Relaxed structures from a DFT study of B2H6 adsorbed on fluorinated bixbyite Y2O3(111), with 3.1 bridging F per nm²

They can include metastable forms and reference structures, such as a clean host or a free molecule. Learned potentials proposed many of the starting structures, and made any amorphous part.

A slab (B2F12H6O66Y48), relaxed in r2SCAN+rVV10 with the first 43 atoms held:
134
Lattice="14.9658 0 0 -7.4829 12.9608 0 0 0 30" pbc="T T F"
F 4.047 0.017 5.001
F 12.923 3.493 5
F 5.474 9.456 5.006
F 0.049 6.609 5.212
F -1.782 9.61 5.212
F 1.732 9.696 5.212
O 3.622 6.319 5.573
O -3.82 6.661 5.574
O 0.197 12.935 5.573
O 10.936 0.109 5.799
O 9.258 3.16 5.781
O 2.113 3.43 5.799
O 5.593 3.358 5.781
O 7.597 6.435 5.781
O 9.4 9.412 5.8
Y -1.974 5.538 6.064
Y 3.67 8.479 6.064
Y -1.698 11.896 6.064
Y 3.773 2.04 6.223
Y 7.346 2.067 6.154
Y 11.31 2.242 6.223
Y 9.499 5.325 6.154
Y 5.602 5.561 6.154
Y 7.366 8.671 6.223
Y 0 8.637 6.348
Y 1.764 5.469 6.401
Y -3.626 8.694 6.401
Y 1.86 11.75 6.401
Y 0.272 2.369 6.498
Y -5.563 11.536 6.499
Y 5.291 12.004 6.497
O 1.866 0.789 6.745
O 13.347 1.215 6.743
O 7.237 10.947 6.746
O 5.519 0.789 7.097
O 11.52 4.381 7.097
O -0.263 4.499 7.071
O 5.409 7.783 7.095
O 3.713 10.479 7.072
O -3.451 10.934 7.072
O -1.658 7.551 7.281
O 1.77 7.746 7.28
O -0.112 10.617 7.281
O 7.582 2.315 8.298
O 5.7 5.232 8.297
O 9.163 5.402 8.297
O 11.042 1.946 8.46
O 3.651 2.419 8.46
O 7.754 8.585 8.458
O 2.034 5.147 8.617
O -4.043 8.619 8.616
O 2.005 12.146 8.616
O 0.25 2.145 8.72
O -5.749 11.667 8.721
O 5.5 12.102 8.72
Y 2.117 0.931 9.099
Y 13.099 1.365 9.099
Y 7.233 10.657 9.098
Y 5.636 1.33 9.189
Y 10.989 4.206 9.185
Y 5.818 7.409 9.187
Y 0.002 4.325 9.304
Y 7.481 4.316 9.346
Y -3.74 10.79 9.304
Y 3.737 10.8 9.3
Y 9.322 7.305 9.447
Y 9.148 1.226 9.453
Y 3.972 4.419 9.452
Y 1.872 7.272 9.508
Y -2.121 7.699 9.508
Y 0.247 10.942 9.505
O -0.247 6.495 9.879
O 1.985 9.499 9.88
O -1.734 9.925 9.875
O 4.028 0.006 9.997
O 12.939 3.483 10.001
O 5.479 9.462 9.996
O 7.216 0.058 10.168
O 11.3 6.209 10.161
O 3.929 6.679 10.169
O 5.792 3.219 10.372
O 9.276 3.399 10.371
O 7.376 6.33 10.37
O 13.193 0.881 11.332
O 1.648 1.092 11.33
O 7.609 10.979 11.332
O 9.565 0.857 11.541
O 0.271 4.156 11.536
O 3.446 4.243 11.537
O 9.436 7.852 11.534
O -4.023 10.636 11.539
O 3.754 11.122 11.527
O 1.63 7.425 11.834
O -1.884 7.835 11.833
O 0.241 10.653 11.838
Y -0.262 6.278 12.117
Y 2.185 9.6 12.106
Y -1.912 10.051 12.11
Y -1.756 3.169 12.208
Y 5.619 9.854 12.203
Y -3.864 12.895 12.204
Y -7.482 12.959 12.259
Y 3.648 6.388 12.403
Y -3.788 6.586 12.38
Y 0.124 12.922 12.402
Y 9.364 3.064 12.521
Y 5.458 3.308 12.522
Y 7.616 6.571 12.52
Y 11.309 0.155 12.551
Y 1.966 3.091 12.554
Y 9.172 9.707 12.553
O -2.105 5.215 12.829
O 4.022 8.534 12.81
O -1.918 12.182 12.795
O 7.366 2.191 12.886
O 9.372 5.274 12.878
O 5.7 5.477 12.885
O 3.806 1.96 13.06
O 11.361 2.315 13.06
O 7.277 8.675 13.06
F -0.054 2.032 13.401
F 5.748 11.895 13.401
F -5.697 11.984 13.402
F 2.031 5.151 13.616
F -4.038 8.589 13.642
F 2.014 12.104 13.605
H 0.007 7.381 14.374
H -1.406 9.81 14.62
H -1.983 7.819 14.713
B -0.841 7.424 15.221
B -1.709 8.927 15.368
H -1.036 6.5 15.936
H -0.605 8.487 15.952
H -2.527 9.1 16.205

A slab (B2F12H6O66Y48), relaxed in r2SCAN+rVV10 with the first 43 atoms held:
134
Lattice="14.9658 0 0 -7.4829 12.9608 0 0 0 30" pbc="T T F"
F 4.047 0.017 5.001
F 12.923 3.493 5
F 5.474 9.456 5.006
F 0.049 6.609 5.212
F -1.782 9.61 5.212
F 1.732 9.696 5.212
O 3.622 6.319 5.573
O -3.82 6.661 5.574
O 0.197 12.935 5.573
O 10.936 0.109 5.799
O 9.258 3.16 5.781
O 2.113 3.43 5.799
O 5.593 3.358 5.781
O 7.597 6.435 5.781
O 9.4 9.412 5.8
Y -1.974 5.538 6.064
Y 3.67 8.479 6.064
Y -1.698 11.896 6.064
Y 3.773 2.04 6.223
Y 7.346 2.067 6.154
Y 11.31 2.242 6.223
Y 9.499 5.325 6.154
Y 5.602 5.561 6.154
Y 7.366 8.671 6.223
Y 0 8.637 6.348
Y 1.764 5.469 6.401
Y -3.626 8.694 6.401
Y 1.86 11.75 6.401
Y 0.272 2.369 6.498
Y -5.563 11.536 6.499
Y 5.291 12.004 6.497
O 1.866 0.789 6.745
O 13.347 1.215 6.743
O 7.237 10.947 6.746
O 5.519 0.789 7.097
O 11.52 4.381 7.097
O -0.263 4.499 7.071
O 5.409 7.783 7.095
O 3.713 10.479 7.072
O -3.451 10.934 7.072
O -1.658 7.551 7.281
O 1.77 7.746 7.28
O -0.112 10.617 7.281
O 7.581 2.321 8.297
O 5.703 5.233 8.297
O 9.167 5.408 8.298
O 11.042 1.949 8.458
O 3.651 2.42 8.458
O 7.755 8.586 8.461
O 2.037 5.142 8.612
O -4.038 8.622 8.619
O 2.004 12.147 8.617
O 0.249 2.14 8.719
O -5.748 11.666 8.722
O 5.495 12.101 8.721
Y 2.117 0.93 9.098
Y 13.096 1.363 9.098
Y 7.232 10.658 9.1
Y 5.634 1.335 9.185
Y 10.993 4.214 9.188
Y 5.822 7.411 9.187
Y 0.002 4.318 9.299
Y 7.484 4.321 9.346
Y -3.734 10.793 9.306
Y 3.731 10.803 9.306
Y 9.15 1.231 9.446
Y 3.976 4.418 9.45
Y 1.876 7.261 9.497
Y 9.329 7.309 9.455
Y -2.115 7.702 9.511
Y 0.245 10.945 9.512
O -0.247 6.484 9.876
O 1.976 9.491 9.872
O -1.731 9.928 9.893
O 4.029 0.012 9.996
O 12.94 3.48 9.995
O 5.472 9.465 10.001
O 7.213 0.064 10.162
O 11.307 6.217 10.171
O 3.936 6.674 10.163
O 5.792 3.223 10.37
O 9.279 3.406 10.37
O 7.38 6.333 10.373
O 13.187 0.878 11.331
O 1.646 1.092 11.329
O 7.603 10.982 11.331
O 9.566 0.861 11.53
O 0.273 4.144 11.525
O 3.445 4.241 11.538
O 9.441 7.852 11.544
O -4.023 10.648 11.533
O 3.726 11.115 11.549
O 1.642 7.395 11.805
O -1.857 7.832 11.832
O 0.254 10.67 11.86
Y -0.253 6.264 12.106
Y 2.175 9.554 12.093
Y -1.922 10.045 12.133
Y -1.757 3.165 12.202
Y 5.612 9.854 12.209
Y -3.865 12.897 12.203
Y 7.479 12.958 12.258
Y 3.654 6.378 12.396
Y -3.765 6.607 12.402
Y 0.113 12.952 12.39
Y 9.369 3.078 12.521
Y 5.456 3.312 12.52
Y 7.625 6.576 12.523
Y 11.299 0.163 12.556
Y 1.962 3.085 12.55
Y 9.176 9.714 12.551
O -2.097 5.208 12.809
O 4.021 8.521 12.807
O -1.92 12.184 12.804
O 7.367 2.209 12.878
O 9.385 5.286 12.886
O 5.704 5.478 12.884
O 3.805 1.962 13.061
O 11.36 2.32 13.057
O 7.278 8.681 13.06
F -0.055 2.031 13.4
F 5.742 11.897 13.4
F -5.699 11.989 13.401
F 1.99 5.165 13.599
F -3.995 8.656 13.597
F 1.973 12.243 13.684
H 0.629 8.612 14.057
H -1.066 9.675 14.609
H 0.736 10.607 14.563
B 0.11 9.478 14.705
B 1.103 10.37 15.821
H 2.252 10.076 15.859
H 0.37 9.26 15.961
H 0.623 11.216 16.498

A slab (B2F12H6O66Y48), relaxed in r2SCAN+rVV10 with the first 43 atoms held:
134
Lattice="14.9658 0 0 -7.4829 12.9608 0 0 0 30" pbc="T T F"
F 4.047 0.017 5.001
F 12.923 3.493 5
F 5.474 9.456 5.006
F 0.049 6.609 5.212
F -1.782 9.61 5.212
F 1.732 9.696 5.212
O 3.622 6.319 5.573
O -3.82 6.661 5.574
O 0.197 12.935 5.573
O 10.936 0.109 5.799
O 9.258 3.16 5.781
O 2.113 3.43 5.799
O 5.593 3.358 5.781
O 7.597 6.435 5.781
O 9.4 9.412 5.8
Y -1.974 5.538 6.064
Y 3.67 8.479 6.064
Y -1.698 11.896 6.064
Y 3.773 2.04 6.223
Y 7.346 2.067 6.154
Y 11.31 2.242 6.223
Y 9.499 5.325 6.154
Y 5.602 5.561 6.154
Y 7.366 8.671 6.223
Y 0 8.637 6.348
Y 1.764 5.469 6.401
Y -3.626 8.694 6.401
Y 1.86 11.75 6.401
Y 0.272 2.369 6.498
Y -5.563 11.536 6.499
Y 5.291 12.004 6.497
O 1.866 0.789 6.745
O 13.347 1.215 6.743
O 7.237 10.947 6.746
O 5.519 0.789 7.097
O 11.52 4.381 7.097
O -0.263 4.499 7.071
O 5.409 7.783 7.095
O 3.713 10.479 7.072
O -3.451 10.934 7.072
O -1.658 7.551 7.281
O 1.77 7.746 7.28
O -0.112 10.617 7.281
O 7.583 2.316 8.298
O 5.704 5.231 8.296
O 9.167 5.404 8.298
O 11.043 1.948 8.46
O 3.652 2.419 8.459
O 7.756 8.586 8.459
O 2.037 5.146 8.616
O -4.041 8.621 8.615
O 2.005 12.146 8.617
O 0.251 2.143 8.72
O -5.751 11.669 8.721
O 5.497 12.1 8.72
Y 2.118 0.932 9.099
Y 13.098 1.363 9.097
Y 7.231 10.658 9.1
Y 5.638 1.33 9.188
Y 10.994 4.212 9.188
Y 5.826 7.41 9.184
Y 0.006 4.322 9.304
Y 7.485 4.317 9.346
Y -3.741 10.793 9.301
Y 3.733 10.796 9.304
Y 3.976 4.417 9.446
Y 9.15 1.227 9.452
Y 1.872 7.271 9.508
Y 9.327 7.306 9.452
Y -2.12 7.7 9.505
Y 0.247 10.942 9.509
O -0.248 6.492 9.875
O 1.979 9.495 9.879
O -1.739 9.926 9.88
O 4.03 0.009 9.996
O 12.945 3.481 9.996
O 5.477 9.459 10.001
O 7.215 0.059 10.17
O 11.305 6.217 10.168
O 3.936 6.678 10.161
O 5.793 3.22 10.371
O 9.28 3.403 10.372
O 7.381 6.33 10.371
O 13.194 0.877 11.329
O 1.651 1.095 11.332
O 7.603 10.981 11.332
O 9.566 0.859 11.537
O 0.281 4.155 11.539
O 3.446 4.242 11.534
O 9.438 7.851 11.54
O -4.028 10.647 11.528
O 3.746 11.114 11.536
O 1.637 7.407 11.833
O -1.867 7.839 11.838
O 0.235 10.656 11.835
Y -0.269 6.275 12.109
Y 2.175 9.59 12.118
Y -1.925 10.049 12.106
Y -1.754 3.163 12.203
Y 5.614 9.851 12.209
Y -3.862 12.896 12.204
Y 7.482 12.958 12.259
Y 3.671 6.383 12.38
Y -3.774 6.603 12.401
Y 0.125 12.923 12.404
Y 9.37 3.069 12.522
Y 5.465 3.306 12.521
Y 7.628 6.573 12.52
Y 11.304 0.153 12.554
Y 1.971 3.086 12.553
Y 9.175 9.712 12.552
O -2.111 5.204 12.794
O 4.016 8.526 12.829
O -1.921 12.173 12.81
O 7.371 2.194 12.885
O 9.382 5.28 12.886
O 5.71 5.475 12.878
O 3.812 1.961 13.06
O 11.363 2.312 13.06
O 7.278 8.677 13.06
F -0.05 2.031 13.402
F 5.748 11.894 13.401
F -5.695 11.988 13.401
F 2.065 5.164 13.644
F -4.012 8.647 13.606
F 2.004 12.142 13.617
H 1.113 9.279 14.386
H -0.284 6.846 14.623
H 1.729 7.336 14.722
B 1.5 8.523 15.231
B 0.631 7.02 15.374
H 2.397 8.815 15.947
H 0.462 8.195 15.962
H 0.888 6.222 16.209

A slab (B2F12H6O66Y48), relaxed in r2SCAN+rVV10 with the first 43 atoms held:
134
Lattice="14.9658 0 0 -7.4829 12.9608 0 0 0 30" pbc="T T F"
F 4.047 0.017 5.001
F 12.923 3.493 5
F 5.474 9.456 5.006
F 0.049 6.609 5.212
F -1.782 9.61 5.212
F 1.732 9.696 5.212
O 3.622 6.319 5.573
O -3.82 6.661 5.574
O 0.197 12.935 5.573
O 10.936 0.109 5.799
O 9.258 3.16 5.781
O 2.113 3.43 5.799
O 5.593 3.358 5.781
O 7.597 6.435 5.781
O 9.4 9.412 5.8
Y -1.974 5.538 6.064
Y 3.67 8.479 6.064
Y -1.698 11.896 6.064
Y 3.773 2.04 6.223
Y 7.346 2.067 6.154
Y 11.31 2.242 6.223
Y 9.499 5.325 6.154
Y 5.602 5.561 6.154
Y 7.366 8.671 6.223
Y 0 8.637 6.348
Y 1.764 5.469 6.401
Y -3.626 8.694 6.401
Y 1.86 11.75 6.401
Y 0.272 2.369 6.498
Y -5.563 11.536 6.499
Y 5.291 12.004 6.497
O 1.866 0.789 6.745
O 13.347 1.215 6.743
O 7.237 10.947 6.746
O 5.519 0.789 7.097
O 11.52 4.381 7.097
O -0.263 4.499 7.071
O 5.409 7.783 7.095
O 3.713 10.479 7.072
O -3.451 10.934 7.072
O -1.658 7.551 7.281
O 1.77 7.746 7.28
O -0.112 10.617 7.281
O 7.58 2.317 8.298
O 5.697 5.231 8.297
O 9.163 5.401 8.296
O 11.042 1.948 8.46
O 3.65 2.418 8.461
O 7.754 8.585 8.457
O 2.034 5.147 8.617
O -4.039 8.619 8.617
O 2.006 12.149 8.615
O 0.249 2.144 8.721
O -5.747 11.666 8.722
O 5.5 12.103 8.72
Y 2.117 0.93 9.099
Y 13.098 1.365 9.1
Y 7.233 10.657 9.099
Y 5.634 1.331 9.188
Y 10.989 4.208 9.185
Y 5.819 7.41 9.186
Y 0 4.325 9.302
Y 7.479 4.316 9.345
Y -3.738 10.787 9.308
Y 3.736 10.802 9.3
Y 9.323 7.305 9.443
Y 9.148 1.228 9.452
Y 3.972 4.419 9.454
Y 1.875 7.273 9.505
Y -2.117 7.697 9.512
Y 0.248 10.947 9.504
O -0.246 6.492 9.888
O 1.985 9.502 9.876
O -1.731 9.921 9.88
O 4.029 0.004 10
O 12.937 3.484 10.001
O 5.477 9.462 9.996
O 7.215 0.063 10.168
O 11.303 6.211 10.164
O 3.933 6.677 10.166
O 5.789 3.22 10.373
O 9.275 3.401 10.371
O 7.375 6.329 10.369
O 13.192 0.883 11.332
O 1.649 1.093 11.331
O 7.605 10.982 11.331
O 9.565 0.86 11.54
O 0.268 4.149 11.53
O 3.442 4.246 11.543
O 9.431 7.85 11.526
O -4.014 10.632 11.545
O 3.75 11.123 11.528
O 1.641 7.425 11.813
O 0.247 10.668 11.826
O -1.875 7.834 11.851
Y -0.238 6.269 12.123
Y 2.181 9.6 12.104
Y -1.898 10.054 12.114
Y -1.76 3.171 12.208
Y 5.617 9.855 12.203
Y -3.862 12.892 12.208
Y 7.482 12.958 12.259
Y 3.648 6.393 12.396
Y -3.793 6.591 12.388
Y 0.126 12.927 12.401
Y 1.96 3.086 12.55
Y 9.362 3.066 12.52
Y 5.456 3.309 12.523
Y 7.614 6.572 12.518
Y 11.307 0.157 12.552
Y 9.175 9.7 12.555
O -2.098 5.22 12.835
O 4.018 8.536 12.811
O -1.916 12.179 12.808
O 7.365 2.195 12.886
O 9.371 5.275 12.877
O 5.697 5.478 12.885
O 3.803 1.96 13.062
O 11.359 2.318 13.06
O 7.274 8.674 13.056
F -0.056 2.034 13.401
F 5.747 11.896 13.401
F -5.696 11.984 13.4
F 1.967 5.182 13.585
F -4.085 8.564 13.646
F 2.011 12.116 13.609
H 0.187 8.298 13.962
H -1.585 7.331 14.423
B -0.791 8.339 14.654
H -1.47 9.322 14.684
H -0.325 6.028 15.441
B -1.113 6.904 15.589
H -0.468 8.037 15.881
H -2.047 6.822 16.315

A slab (B2F12H6O66Y48), relaxed in r2SCAN+rVV10 with the first 43 atoms held:
134
Lattice="14.9658 0 0 -7.4829 12.9608 0 0 0 30" pbc="T T F"
F 4.047 0.017 5.001
F 12.923 3.493 5
F 5.474 9.456 5.006
F 0.049 6.609 5.212
F -1.782 9.61 5.212
F 1.732 9.696 5.212
O 3.622 6.319 5.573
O -3.82 6.661 5.574
O 0.197 12.935 5.573
O 10.936 0.109 5.799
O 9.258 3.16 5.781
O 2.113 3.43 5.799
O 5.593 3.358 5.781
O 7.597 6.435 5.781
O 9.4 9.412 5.8
Y -1.974 5.538 6.064
Y 3.67 8.479 6.064
Y -1.698 11.896 6.064
Y 3.773 2.04 6.223
Y 7.346 2.067 6.154
Y 11.31 2.242 6.223
Y 9.499 5.325 6.154
Y 5.602 5.561 6.154
Y 7.366 8.671 6.223
Y 0 8.637 6.348
Y 1.764 5.469 6.401
Y -3.626 8.694 6.401
Y 1.86 11.75 6.401
Y 0.272 2.369 6.498
Y -5.563 11.536 6.499
Y 5.291 12.004 6.497
O 1.866 0.789 6.745
O 13.347 1.215 6.743
O 7.237 10.947 6.746
O 5.519 0.789 7.097
O 11.52 4.381 7.097
O -0.263 4.499 7.071
O 5.409 7.783 7.095
O 3.713 10.479 7.072
O -3.451 10.934 7.072
O -1.658 7.551 7.281
O 1.77 7.746 7.28
O -0.112 10.617 7.281
O 7.577 2.321 8.295
O 5.692 5.231 8.296
O 9.157 5.393 8.29
O 11.044 1.947 8.456
O 3.647 2.415 8.464
O 7.748 8.586 8.452
O 2.032 5.152 8.618
O -4.046 8.624 8.614
O 1.999 12.157 8.614
O 0.258 2.14 8.725
O -5.734 11.66 8.729
O 5.495 12.101 8.72
Y 2.116 0.925 9.085
Y 13.1 1.363 9.092
Y 7.231 10.657 9.099
Y 5.636 1.344 9.187
Y 10.992 4.212 9.185
Y 5.813 7.411 9.185
Y 0.007 4.33 9.308
Y 7.479 4.322 9.345
Y -3.719 10.767 9.325
Y 3.722 10.794 9.31
Y 9.151 1.24 9.437
Y 9.317 7.302 9.431
Y 3.966 4.428 9.454
Y 1.864 7.288 9.52
Y -2.131 7.681 9.499
Y 0.235 10.963 9.503
O -0.25 6.489 9.894
O 1.962 9.512 9.903
O -1.722 9.896 9.883
O 4.038 0 10.022
O 12.947 3.48 9.993
O 5.474 9.463 9.992
O 7.208 0.099 10.186
O 11.282 6.205 10.152
O 3.923 6.681 10.17
O 5.787 3.229 10.368
O 9.279 3.401 10.366
O 7.369 6.329 10.363
O 13.2 0.878 11.323
O 1.667 1.065 11.339
O 7.61 10.988 11.325
O 9.593 0.866 11.53
O 0.284 4.161 11.543
O 3.448 4.242 11.545
O 9.421 7.866 11.496
O 3.748 11.123 11.527
O -3.937 10.64 11.611
O 1.62 7.431 11.831
O -1.919 7.813 11.79
O 0.222 10.762 11.771
Y -0.273 6.294 12.135
Y -1.748 3.176 12.201
Y 2.136 9.622 12.164
Y -1.829 9.942 12.164
Y 5.6 9.851 12.197
Y -3.956 12.907 12.171
Y 7.468 12.949 12.261
Y 7.741 0.012 12.393
Y 3.636 6.405 12.406
Y -3.805 6.591 12.402
Y 11.347 0.155 12.545
Y 9.385 3.093 12.518
Y 5.464 3.322 12.513
Y 7.607 6.581 12.513
Y 1.969 3.105 12.566
Y 9.175 9.686 12.565
O -2.116 5.21 12.789
O 3.997 8.548 12.799
O 7.385 2.207 12.854
O 9.358 5.281 12.864
O 5.693 5.487 12.873
O 3.827 1.931 13.033
O 11.371 2.317 13.048
O 7.265 8.68 13.043
O -1.928 12.208 13.03
F -0.044 2.03 13.388
F 5.749 11.898 13.399
F -5.709 11.991 13.392
F 2.027 5.148 13.616
F 2.075 12.066 13.553
F -4.233 8.474 13.679
H 0.044 8.994 13.779
H -1.862 9.017 14.43
H -0.75 10.693 14.421
B -1.532 12.102 14.36
B -0.739 9.44 14.633
H -0.483 12.659 14.666
H -2.327 11.93 15.241
H -0.364 9.272 15.755

A slab (B2F12H6O66Y48), relaxed in r2SCAN+rVV10 with the first 43 atoms held:
134
Lattice="14.9658 0 0 -7.4829 12.9608 0 0 0 30" pbc="T T F"
F 4.047 0.017 5.001
F 12.923 3.493 5
F 5.474 9.456 5.006
F 0.049 6.609 5.212
F -1.782 9.61 5.212
F 1.732 9.696 5.212
O 3.622 6.319 5.573
O -3.82 6.661 5.574
O 0.197 12.935 5.573
O 10.936 0.109 5.799
O 9.258 3.16 5.781
O 2.113 3.43 5.799
O 5.593 3.358 5.781
O 7.597 6.435 5.781
O 9.4 9.412 5.8
Y -1.974 5.538 6.064
Y 3.67 8.479 6.064
Y -1.698 11.896 6.064
Y 3.773 2.04 6.223
Y 7.346 2.067 6.154
Y 11.31 2.242 6.223
Y 9.499 5.325 6.154
Y 5.602 5.561 6.154
Y 7.366 8.671 6.223
Y 0 8.637 6.348
Y 1.764 5.469 6.401
Y -3.626 8.694 6.401
Y 1.86 11.75 6.401
Y 0.272 2.369 6.498
Y -5.563 11.536 6.499
Y 5.291 12.004 6.497
O 1.866 0.789 6.745
O 13.347 1.215 6.743
O 7.237 10.947 6.746
O 5.519 0.789 7.097
O 11.52 4.381 7.097
O -0.263 4.499 7.071
O 5.409 7.783 7.095
O 3.713 10.479 7.072
O -3.451 10.934 7.072
O -1.658 7.551 7.281
O 1.77 7.746 7.28
O -0.112 10.617 7.281
O 7.576 2.318 8.297
O 5.689 5.231 8.297
O 9.156 5.39 8.29
O 11.044 1.946 8.455
O 3.647 2.415 8.465
O 7.747 8.585 8.451
O 2.03 5.154 8.619
O -4.045 8.624 8.613
O 2 12.157 8.613
O 0.258 2.141 8.724
O -5.735 11.661 8.728
O 5.498 12.102 8.719
Y 2.116 0.925 9.089
Y 13.1 1.363 9.092
Y 7.232 10.655 9.099
Y 5.635 1.341 9.189
Y 10.992 4.212 9.185
Y 5.811 7.41 9.186
Y 0.005 4.329 9.306
Y 7.478 4.32 9.345
Y -3.725 10.768 9.324
Y 3.728 10.797 9.304
Y 9.151 1.239 9.439
Y 9.317 7.301 9.428
Y 3.963 4.427 9.456
Y 1.861 7.29 9.521
Y -2.132 7.684 9.503
Y 0.239 10.962 9.501
O -0.252 6.491 9.896
O 1.969 9.513 9.898
O -1.721 9.9 9.872
O 12.945 3.479 9.992
O 5.475 9.463 9.988
O -3.447 12.958 10.026
O 7.208 0.091 10.185
O 11.286 6.206 10.152
O 3.916 6.685 10.173
O 5.782 3.229 10.367
O 9.279 3.398 10.363
O 7.367 6.327 10.362
O 13.2 0.878 11.323
O 1.666 1.067 11.34
O 7.607 10.987 11.325
O 9.593 0.863 11.532
O 0.282 4.156 11.538
O 3.444 4.247 11.547
O 9.42 7.867 11.488
O 3.758 11.129 11.519
O -3.949 10.633 11.608
O 1.607 7.449 11.846
O -1.916 7.823 11.816
O 0.232 10.747 11.784
Y -0.274 6.283 12.131
Y 2.157 9.636 12.148
Y -1.833 9.968 12.144
Y -1.75 3.171 12.2
Y 5.608 9.853 12.193
Y -3.948 12.904 12.183
Y 7.471 12.948 12.262
Y 7.732 0.013 12.398
Y 3.633 6.408 12.408
Y 11.154 6.587 12.406
Y 11.347 0.155 12.547
Y 9.385 3.091 12.515
Y 5.462 3.324 12.513
Y 7.606 6.579 12.513
Y 1.967 3.103 12.564
Y 9.173 9.678 12.573
O 7.385 2.215 12.839
O -2.117 5.206 12.788
O 4.002 8.55 12.797
O 9.355 5.276 12.858
O 5.688 5.491 12.873
O 3.823 1.937 13.032
O 7.261 8.676 13.04
O -1.919 12.206 12.994
O 11.372 2.314 13.051
F -0.045 2.03 13.389
F 5.749 11.897 13.4
F -5.71 11.988 13.393
F 2.076 12.049 13.549
F 2.005 5.159 13.606
F -4.315 8.408 13.718
H -0.306 9.194 13.97
B -1.556 12.189 14.363
H -2.241 9.531 14.465
H -0.795 10.965 14.635
H -0.542 12.837 14.635
B -1.082 9.728 14.772
H -2.4 12.211 15.215
H -0.848 9.463 15.912
